Computed values

orthorhombic NaIn2I3 (Immm), (0 0 1) facet, 7.2 Å thick film; LDA; surface energy per unit area 0.26 J m-2
InGa3As2Sb2 (Cmm2), neutral As-on-Sb antisite, 32-atom cell; PBE0-1/3; calculated width of the largest electronic gap close to EF 1.318 eV; calculated energy of the lowest unoccupied state relative to the highest occupied state 1.318 eV
MoRh2Al (P4/mmm), neutral O interstitial, 32-atom cell, from the pure elements; r2SCAN; E_form 0.70 eV
orthorhombic NbIr (Pmma); HISS; near-Fermi-level density of states (DOS, window half-width ≈ 0.4 eV) 0.676 states/eV per atom
YInSnBr6 (P312), (11-20) surface, 7.4 Å film; LDA; electron affinity 3.24 eV
rhombohedral LaFeAl2O6 (R3), neutral vacant Al site (Va_Al) (site 2 of 2), periodic cell with 40 atoms; DD-r2SCANH (remark: not the ground state); calculated width of the largest electronic gap close to EF 1.988 eV; calculated energy of the lowest unoccupied state relative to the highest occupied state 1.988 eV; net μ_spin per cell 17 Bohr magnetons; maximum local spin moment 4.168 Bohr magnetons
orthorhombic Ti4Au4AlIn3 (Imm2); SevenNet-0 (machine-learned potential); Hill shear modulus 23.53 GPa; aggregate Young's modulus Y (VRH) 66.46 GPa; max. Γ phonon freq. (computed cell) 268.5 cm^-1; ΔE_mix vs. P63/mmc TiAuAl and P63/mmc TiAuIn -7.067 meV per atom; Poisson's ratio from the Hill-averaged bulk and shear moduli 0.412; speed of sound (longitudinal, polycrystalline) 3.894 km/s
hexagonal LaPd3In2 (P63/mmc), neutral interstitial La (La_i), 36 atoms per supercell, pure elements as reference; r2SCAN (remark: doubtful); E_form 2.07 eV